{"formula": "rhombohedral Fe₂RhPdAl₄ intermetallic", "sg": "R-3m", "case": "double counting: fixed, bands: pbesol, kelvin: 600", "xc": "PBEsol+DMFT at 600 K with a fixed double counting, paramagnetic", "paramagnet's gap by DMFT [eV]": 0.0, "mass enhancement by DMFT": 1.51, "electronic heat capacity coefficient γ by DMFT, per formula unit [mJ/(mol K²)]": 7.9, "paramagnet's largest lasting local moment along one axis by DMFT [μB]": 0.30, "largest instantaneous local moment along one axis by DMFT [μB]": 1.67}
{"formula": "orthorhombic molybdenum cobalt silicide (Mo₄Co₃Si₅)", "sg": "Amm2", "xc": "r2SCAN, Reuss's bound at 300 K", "Reuss bulk modulus at 300 K by r2SCAN [GPa]": 254.0}
{"formula": "orthorhombic GeS₃Se", "sg": "Pna2₁", "xc": "r2SCAN+rVV10", "volume [Å³ per atom]": 25.5}
{"formula": "Li2AuSiO4", "sg": "C2/c", "xc": "DFT-HSE06", "calculated least direct gap [eV]": 2.17}
{"formula": "InGaS3", "sg": "Pnnm", "xc": "r2SCAN+rVV10", "density [g/cm³]": 4.17, "energy above competing phases [meV/atom]": -8, "cohesive energy [eV/atom]": 3.77}
{"formula": "monoclinic strontium niobium arsenide (Sr₃Nb₂As₄)", "sg": "P2₁/c", "xc": "DFT-r2SCAN", "volume [Å³ per atom]": 27.0}
{"formula": "monoclinic Y₄Mn₃Co₃Al₂ intermetallic", "sg": "C2/m", "xc": "DFT-r2SCAN", "magnetic moment [μB per atom]": 0.07}
{"formula": "orthorhombic yttrium chromium molybdenum nitride (YCrMoN₄)", "sg": "Pmc2₁", "xc": "DFT-r2SCAN", "magnetic moment [μB per atom]": 0.00}
{"formula": "hexagonal CaLaNi₄Pt₆ intermetallic", "sg": "P6/mmm", "xc": "DFT-r2SCAN", "largest atomic moment [μB]": 0.46, "magnetisation [T]": 0.00, "size of the spin polarisation at Fermi level [%]": 1}
{"formula": "Be3WMo2N6", "sg": "P63cm", "xc": "DFT-r2SCAN", "formation energy [eV per atom]": -0.92}
{"formula": "Fe3Co3Zn2", "sg": "R-3m", "xc": "DFT-r2SCAN", "volume [Å³ per atom]": 11.8}
{"formula": "orthorhombic copper manganese rhodium oxide (CuMnRhO₄)", "sg": "Imma", "xc": "HSE06+D3", "largest atomic moment [μB]": 2.75, "magnetisation [T]": 0.49, "lead of parallel spins over the best other order [meV per magnetic atom]": 1, "experiment": "CuMnRhO4 (spinel, Fd-3m): saturation moment per atom = 0.336 μB"}
{"formula": "rhombohedral calcium stannate", "sg": "R3c", "xc": "DFT-r2SCAN", "formation energy [eV per atom]": -2.47}
{"formula": "ThCr2Si2-type As₂BaRh₂", "sg": "I4/mmm", "xc": "DFT-r2SCAN", "density [g/cm³]": 7.65, "energy above competing phases [meV/atom]": -102, "cohesive energy [eV/atom]": 4.67, "states at Fermi level [per eV per atom]": 0.65}
{"formula": "monoclinic thulium platinum scandium oxide (TmPtScO₅)", "sg": "Cm", "xc": "DFT-r2SCAN", "formation energy [eV per atom]": -2.73}
{"formula": "Fe4Rh3Ir9", "sg": "Pm-3n", "xc": "DFT-r2SCAN", "shear modulus [GPa]": 156, "Young's modulus [GPa]": 396}
{"formula": "tetragonal CoCu₂SiTe₄", "sg": "I-42m", "xc": "DFT-r2SCAN", "volume [Å³ per atom]": 25.9}
{"formula": "tetragonal Co₄GaMoTaZn", "sg": "P4/mmm", "xc": "DFT-r2SCAN", "volume [Å³ per atom]": 12.6}
{"formula": "orthorhombic AgCuF₁₂K₄Si", "sg": "Immm", "xc": "a test of r2SCAN+U+rVV10's magnetic order (no splitting calculated)", "remark": "not an altermagnet", "mean altermagnetic splitting in HSE06 [eV]": 0.000}
{"formula": "hexagonal AsClHg₃S₄", "sg": "P6₃mc", "xc": "DFT-r2SCAN", "electronic permittivity by r2SCAN": 6.93}
{"formula": "trigonal cobalt indium silicide (Co₂In₂Si₃)", "sg": "P-3m1", "xc": "DFT-r2SCAN", "largest atomic moment [μB]": 0.96, "size of the spin polarisation at Fermi level [%]": 5}
{"formula": "cubic hafnium nickel hydride (HfNi₃H)", "sg": "Pm-3m", "case": "(111)-oriented surface", "xc": "DFT-r2SCAN", "surface energy [J/m²]": 0.48}
{"formula": "tetragonal strontium molybdenum oxide (SrMo₈O₁₂)", "sg": "P4/mnc", "case": "double counting: following, bands: r2scan, kelvin: 600", "xc": "r2SCAN+DMFT at 600 K", "magnetic ions' share of the states at the poorer edge of the gap by DMFT, taken as 0 if there is no gap or a wide band sets it [%]": 0.00}
{"formula": "orthorhombic vanadium monohydride", "sg": "Cccm", "xc": "DFT-r2SCAN", "calculated band gap [eV]": 0.00}
{"formula": "LiAgFe2Te4", "sg": "I-4", "case": "(001) surface", "xc": "r2SCAN+rVV10", "remark": "may be polar", "surface energy [J/m²]": 0.46}
{"formula": "orthorhombic manganese rhodium boride (MnRhB)", "sg": "Pnma", "case": "(101)-oriented surface", "xc": "DFT-r2SCAN", "work function [eV]": 4.19}
{"formula": "orthorhombic AlNS₂Ti", "sg": "Pmmn", "xc": "r2SCAN+rVV10", "volume [Å³ per atom]": 17.8}
{"formula": "triclinic copper molybdenum oxide (Cu₂Mo₂O₅)", "sg": "P-1", "xc": "DFT-r2SCAN", "volume [Å³ per atom]": 11.6}
{"formula": "rhombohedral CO₂PScTh₂", "sg": "R3m", "xc": "DFT-r2SCAN", "calculated band gap [eV]": 0.74}
{"formula": "monoclinic Hf₃Co₂Pd₁₃Sn₂ intermetallic", "sg": "C2/m", "xc": "DFT-PBEsol", "volume [Å³ per atom]": 15.2}
{"formula": "orthorhombic barium zirconium selenide", "sg": "Pnma", "xc": "r2SCAN+rVV10", "shear modulus [GPa]": 31, "Young's modulus [GPa]": 80}
{"formula": "rhombohedral ruthenium copper silicide (RuCu₃Si₃)", "sg": "R3", "xc": "DFT-r2SCAN", "formation energy [eV per atom]": -0.10}